{"compound": "tetragonal Ir2PdGe3", "space_group": "P4/mmm", "method": "r²SCAN", "volume per atom [Å³/atom]": 14.9}
{"compound": "tetragonal Ca2HgNSb", "space_group": "P4/mmm", "method": "rVV10", "volume per atom [Å³/atom]": 22.5}
{"compound": "antifluorite Li2Po", "method": "optPBE-vdW", "volume per atom [Å³/atom]": 25.3}
{"compound": "rhombohedral ordered Sr0.5Ca0.5F", "space_group": "R-3m", "method": "PBEsol", "volume per atom [Å³/atom]": 22.5}
{"compound": "Mg2Y6GaSi3", "space_group": "I4mm", "method": "PBEsol", "volume per atom [Å³/atom]": 22.8}
{"compound": "tetragonal ordered Mg0.5Zn0.5SnAs2", "space_group": "I-4", "system": "+2% biaxial strain parallel to (100)", "method": "HSE06", "volume per atom [Å³/atom]": 27.0}
{"compound": "AgZnInTe2Se", "space_group": "P1", "method": "PBEsol", "volume per atom [Å³/atom]": 29.2}
{"compound": "MgHfN2", "space_group": "I41/amd", "method": "PBEsol", "volume per atom [Å³/atom]": 11.0}